Simulation summary

1. CuI3 (P-1, #2): GGA-PBEsol DOS within ~0.4 eV of EF 0.548 states/eV per atom
2. Pt2Si (P-62m, #189), Ge atom occupying a Si lattice site (Ge(Si)) (site 1 of 2), Ge doping level: 16.7%: GGA-PBEsol DOS within ~0.4 eV of EF 0.229 states/eV per atom
3. ordered Zr0.75Ti0.25N (I4/mmm, #139): MS1 DOS within ~0.4 eV of EF 0.391 states/eV per atom
4. ordered SrZn2In0.5Al1.5 (C222, #21): BLYP DOS within ~0.4 eV of EF 0.387 states/eV per atom
5. Co2HfSi2 (I4/mmm, #139), Li atom occupying a Hf lattice site (Li(Hf)), sublattice concentration 1/5: vdW-DF-C09 DOS within ~0.4 eV of EF 0.517 states/eV per atom
6. Ti2Sn3Se10 (P-1, #2), I atom occupying a Se lattice site (I(Se)) (site 2 of 5), sublattice concentration 1/20: rVV10 DOS within ~0.4 eV of EF 0.357 states/eV per atom
7. Ta2NbAl9 (I4/mmm), Pb substituting for Al (site 4 of 4), 1 in 36: vdW-DF DOS within ~0.4 eV of EF 0.184 states/eV per atom
8. NbPd14Al (P4/mmm, #123), neutral Nb on the Pd site (Nb(Pd)) (site 5 of 5), 32-atom simulation cell: HSE DOS within ~0.4 eV of EF 0.461 states/eV per atom
9. CsCl-type PdAl, Pt atom occupying a Pd lattice site (Pt(Pd)), sublattice concentration 1/16: MS0 DOS within ~0.4 eV of EF 0.328 states/eV per atom
10. Mg2Rh5CoB2 (P4/mbm): AM05 DOS within ~0.4 eV of EF 0.599 states/eV per atom, spin polarization P close to the Fermi level -35.69 %, max. atomic spin moment ms 1.985 μ_B
11. Ti8CN4 (R-3m), neutral Ar interstitial, 26-atom cell: GGA-PBEsol DOS within ~0.4 eV of EF 0.532 states/eV per atom
12. In4HgSe3 (Pmn21), neutral In vacancy (site 1 of 3), 32-atom cell: r²SCAN DOS within ~0.4 eV of EF 0.224 states/eV per atom
13. Pt9In2Bi (P4/mmm), Sb substituting for Bi, 1 in 4: r²SCAN+SOC DOS within ~0.4 eV of EF 0.454 states/eV per atom
14. paramontroseite VO2 (Pnma): MS-B86bl DOS within ~0.4 eV of EF 0.379 states/eV per atom, spin polarization P close to the Fermi level 99.92 %, max. atomic spin moment ms 1.098 μ_B
15. Mg2LaPd (Cmcm), Pb substituting for Mg, 1 in 12: r²SCAN+rVV10 DOS within ~0.4 eV of EF 0.513 states/eV per atom
16. TaRuPt2 (P4/mmm, #123): vdW-DF3-opt1 DOS within ~0.4 eV of EF 0.538 states/eV per atom